DFT results

Formula & Space group & Method & Result \\
\hline
Sc3RhNi2SiGe2 & Amm2 & DFT (r2SCAN) & mean distance from Si to its 9 nearest neighbours 2.539 Å \\
Zr4Pt4SiGe3 & Pm & DFT (r2SCAN) & mean distance from Si to its 9 nearest neighbours 2.670 Å; mean distance from Ge to its 9 nearest neighbours 2.714 Å \\
monoclinic ordered ZrSn0.25Si0.25Ge0.5 & Cm, no. 8 & DFT (r2SCAN) & mean distance from Si to its 9 nearest neighbours 2.775 Å; mean distance from Sn to its 9 nearest neighbours 2.902 Å \\
monoclinic ordered SrPbSi0.75Ge0.25 & Pm, no. 6 & DFT (r2SCAN) & mean distance from Si to its 9 nearest neighbours 3.238 Å; mean distance from Ge to its 9 nearest neighbours 3.258 Å \\